Simulation summary

LDA+U gives a Cu substitutional on Ca in scheelite-type calcium molybdenum oxide (substitution level 1/4) a net spin magnetization integrated over the cell of 1 Bohr magnetons and a largest atomic spin magnetic moment of 0.675 Bohr magnetons.
DFT (PBEsol) predicts that Cr substituting for Ti in rhombohedral BaTiO3 in R3m (1 in 9) has a net spin magnetization integrated over the cell of 2 Bohr magnetons and a largest atomic spin magnetic moment of 1.605 Bohr magnetons.